Crystal  Symmetry  System  Theory  Result
Al3InZn2O8  No. 8  uniaxial strain ∥ [100]: +2%  PBE  energy relative to the unstrained cell 3.083 meV/atom; uniaxial stress, positive in tension 4.784 GPa
VWS4  No. 187  -  PBE+D3(BJ)  formation energy -0.97 eV/atom
Fe6GaSn  P4/mmm  -  PBEsol  calculated band gap 0.00 eV
TiHfY2O7  No. 8  -  r2SCAN  lattice constant a 25.73 Å; lattice constant b 3.734 Å; lattice constant c 5.786 Å; density 6.180 g/cm³; mean distance to the nearest neighbour 1.985 Å; β of the conventional cell 93.70 °